amorphous InGaZnO4 of low density (4.75 g/cm³), O atom (neighbours In at 2.11 Å (which has 5 O), In at 2.14 Å (6 O), In at 2.17 Å (5 O), In at 2.23 Å (5 O)), defect-free, quenched sample 3, rearranged to a lower form, 1 eV broadening, energy scale calibrated to ZnO's measured peak by r2SCAN with half a core hole (remark: not checked against measurements; a learned potential made the glass) → oxygen K-edge photoabsorption cross section at peak 1 of 2 0.94 Mb, cross section at the 2nd of 2 maxima in the O K-edge NEXAFS 1.07 Mb
B-substituted anatase TiO2 with 2 B on the Ti sublattice and 1 vacancy on the O sublattice per 16 f.u., minimum-energy configuration among those examined, no residual stress, sp. gr. P-1 by r2SCAN+rVV10 (remark: not checked against measurements) → average distance from Ti to its bonded neighbors 1.931 Å, min. Ti bond length 1.798 Å, effective CN of Ti atoms 5.6, Δr_max(Ti) from the ideal site 0.33 Å, average distance from B to its bonded neighbors 1.372 Å, min. B bond length 1.350 Å
aqueous cleavage of the Si-O bond of SiF2-O in the ring SiF2O(SiH2O)4 (a cluster model of SiO2) by F⁻, associative pathway, 3 additional explicit waters, etchant concentration 1 mol/L by ωB97M-V/SMD//B3LYP-D4 (remark: this method missed its lab check) → free energy of the product complex with respect to the isolated reactants at 25 °C -8.4 kJ mol⁻¹
non-crystalline In–Ga–Zn oxide with [In]:[Ga]:[Zn] = 2:2:1, O atom (bonded to 3 In; 3.00 Å from the defect) (the lower in coupling of 2 such) at interstitial H (charge -1; as H on metal; nearest metals In at 1.8 Å, Ga at 2.7 Å, In at 2.9 Å, Ga at 3.3 Å and Ga at 3.7 Å) by HSE06 on r2SCAN geometries (remark: such values missed their lab check; a learned potential made the glass; usually not the lowest form at this charge; includes a lasting rearrangement of the glass) → ¹⁷O quadrupole coupling C_Q (eQV_zz/h) 3.98 MHz
complex of one indium vacancy and 2 hydrogen atoms near the a-Al2O3/a-In3GaZn2O8 interface, within non-crystalline In3GaZn2O8, 2.3 Å from interface no. 1 by DFT-r2SCAN (remark: one site in one model; the glass itself may hold the carrier; the same calculation in HSE06 missed its lab check) → +1/-1 trap level above the valence band edge of amorphous In3GaZn2O8 0.69 eV
polar o-phase (Pca21) ZrO2 (001) film with 6 layers of metal ions and vacuum on both sides, polar c axis, 1×2 cell, 2 OH⁻ on the P+ face, 2 H⁺ on the P− face and 1 Ti_Zr per 53 Å², Ti in the P− surface cation layer by LDA on r2SCAN+rVV10 geometries (remark: not checked against measurements; sensitive to the arrangement of H) → Δ[E_vac(+P face) − E_vac(−P face)] on doping -0.02 eV
monoclinic HfO2 (space group P2_1/c, No. 14), Si_{Hf}–Va_{O} pair, charge state +2, at two O sites coordinated by 3 Hf at 2.04–2.14 Å and 4 Hf at 2.14–2.25 Å, respectively by DFT-r2SCAN → average Bader charge of 3 O atoms 3.5 Å from the defect center -1.30 e, Bader charge on a single Hf atom at 4.7 Å from the defect centre 2.67 e, Bader charge on a single O atom at 4.8 Å from the defect centre -1.32 e
Ir_3 on single-layer WS2, adsorbed without reacting with the surface by r2SCAN+rVV10 (remark: this method missed its lab check) → energy of the heaped or upright form less the flat-lying form -0.50 eV
the reaction HCO* → CO* + H* on Al/Ni-terminated NiAl(110) by harmonic transition-state theory on optB88-vdW//rev-vdW-DF2 (remark: the same calculation in rev-vdW-DF2 missed its lab check on barriers) → log10(kf/s⁻¹) at 200 °C 6.0, log10(kf/s⁻¹) at 300 °C 7.4, log10(kf/s⁻¹) at 400 °C 8.4, log10 of the backward rate constant in site⁻¹ s⁻¹ at 300 °C and unit coverages 1.7
layer of C adatoms on the Si-terminated (112) surface of tetragonal MoSi2, in-plane cell area 1.24 nm² by rev-vdW-DF2 (remark: the surface itself rearranges) → Φ(θ = 2.4 nm⁻²) 4.65 eV, Bader net charge per adsorbed species (mean) at 2.4/nm² -2.09 e, Φ(θ = 4.8 nm⁻²) 5.02 eV, Bader net charge per adsorbed species (mean) at 4.8/nm² -2.12 e
initially bare W(110), then modified (added F: 4.7 per nm²), recoil ejection of F from the surface, kick along the outward normal to the F atom, which has 2 F-W bonds to the surface and is outermost, 0.85 nm² cell at 0 K by r2SCAN+rVV10 on r2SCAN geometries (remark: the same calculation in r2SCAN missed its lab check on differences between elements' cohesive energies) → energy cost of removing a neutral fluorine atom with all atomic positions fixed 5.51 eV
WCl6 + SiH2Cl2 → WHCl5 + SiHCl3 ligand-exchange transition state in the gas phase, on the singlet surface by ωB97X-D3(BJ) → magnitude of the imaginary wavenumber 62 cm⁻¹, tungsten–silicon interatomic distance for the additional bond joining the reactants 3.17 Å, Mayer bond order of the extra tungsten–silicon bond connecting the two reactant fragments 0.14, sum of Hirshfeld charges on the atoms of the first reactant -0.03 e
GaAs (space group F-43m, No. 216), under uniaxial tension along [221], all other stress components relaxed by RPBE → true stress at 1% elongation 1.03 GPa, true stress at 2.5% elongation 2.51 GPa, true stress at 5% elongation 4.73 GPa, true stress at 7.5% elongation 6.55 GPa, true stress at 10% elongation 8.02 GPa, true stress at 12.5% elongation 9.08 GPa
aqueous conversion of [RuO2(H2O)4]²⁺ (octahedral, triplet) to [RuO(OH)2(H2O)3]²⁺ (octahedral, singlet), water in the balanced reaction taken as liquid by ωB97M-V/SMD//B3LYP-D4 with no outer waters (remark: not checked against measurements) → standard Gibbs free energy change at 25 °C 20.3 kJ mol⁻¹
ordered Hf0.5Zr0.5O2 (space group P2_1, No. 4), F_{O}, ordered alloy, 2a site coordinated by 2 Zr, 1 Hf and 1 O at an average distance of 2.21 Å, under the growth conditions most favorable for this defect, Δμ_F = -4.97 eV and Δμ_O = -5.42 eV relative to the elemental phases by r2SCAN with HSE06 band edges (remark: not checked against measurements) → defect formation energy at the valence band maximum (q = +1) -4.21 eV, defect formation energy at the valence band maximum (q = -1) 6.16 eV, formation energy (EF = Eg/2) -1.36 eV
Al0.75Sc0.25N (wurtzite), Ca content 8.33% and Hf content 8.33% of cation sites, zero external stress, random alloy modelled by one Al28Sc12Hf4Ca4N48 SQS, no domain walls by DFT-HSE06 (remark: not checked against measurements) → e33 piezoelectric coefficient 2.64 C/m², e31 piezoelectric coefficient -0.72 C/m², e15 piezoelectric coefficient -0.26 C/m², substrate-clamped piezoelectric coefficient (e31,f) -2.54 C/m²
amorphous Ga-Zn-O with Ga:Zn = 2:1, Ga atom (neighbours O at 1.79, 1.86, 1.93 and 1.96 Å; nearest metal Ga at 3.11 Å; 3.97 Å from the defect) at an O vacancy holding one H (charge 0; as H on metal; the missing O was bonded to 2 Ga and 2 Zn; nearest metals Zn at 1.7 Å, Ga at 2.1 Å, Zn at 2.4 Å, Ga at 2.5 Å and Ga at 3.5 Å) by LAK on r2SCAN geometries (remark: a learned potential made the glass; this form is never the stable one in HSE06) → integrated s spin density within the atom's PAW sphere 0.005 electrons, p-orbital spin population in the atom's PAW sphere 0.004 electrons, l = 2 spin population in the atom's PAW augmentation sphere 0.001 electrons
CH3NCH2 on Ir(111) by detailed balance with unit sticking on rev-vdW-DF2 (remark: this method missed its lab check on binding energies) → lg(k_des/s⁻¹) at T = 200 °C -1.9, lg(k_des/s⁻¹) at T = 300 °C 1.6, lg(k_des/s⁻¹) at T = 400 °C 4.1
β-Si3N4(0001), surface coverage 6.0 NH2 nm⁻² and 6.0 NH nm⁻², reaction N-H* + N-SiHCl2* → (N)2SiHCl* + HCl (later ligand exchange; following N-H* + SiHCl3 → N-SiHCl2* + HCl; the grafted Si is bonded to one NH of the surface), A = 1.50 nm² per surface cell by rev-vdW-DF2//r2SCAN+rVV10 (remark: r2SCAN+rVV10 missed its lab check on barriers; a higher saddle may lie on the way; the saddle covers only a later part of the step) → Ea 1.23 eV, reverse barrier from the adsorbed products 0.29 eV, overall energy barrier including desorption (largest rise from any state to a later one) 1.80 eV
single Ru atom on free-standing monolayer 1H-TaS2 with one S of the top layer substituted by O by RPBE on rev-vdW-DF2 geometries (remark: not checked against measurements) → through-plane migration barrier across the sheet from the deepest site 3.58 eV
gas-phase reaction [ZnH(OiPr)]2 → 2 ZnH(OiPr) by a collision-limit estimate on r2SCAN-D4//PBE0-D3(BJ) (remark: not checked against measurements) → log10 of the upper-bound first-order rate constant (s⁻¹) in the high-pressure limit at 200 °C 0.4, log10 of the upper-bound first-order rate constant (s⁻¹) in the high-pressure limit at 300 °C 3.6, log10 of the upper-bound first-order rate constant (s⁻¹) in the high-pressure limit at 400 °C 5.8
tetragonal SnO, Be_{Sn} by DD-RSH-CAM (remark: this method missed its lab check) → stable dopant charge state q (the only one) 0.00 e
gas-phase dissociation nPr → C3H6 + H, parent molecule: propyl radical by ωB97M-V//ωB97X-D3(BJ) (remark: not checked against measurements) → 0 K bond dissociation energy 1.39 eV
monoclinic P21/c ZrO2 with 6.25% cation-site Al doping and 1.56% of O sites vacant for charge compensation, on a (001) polar-phase template at +3% epitaxial strain, in its own energetically favored orientation, one Zr30Al2O63 quasirandom configuration by r2SCAN+rVV10 → average Bader charge of Al 2.59 e, average Bader charge of Zr 2.68 e, average Bader charge of O -1.36 e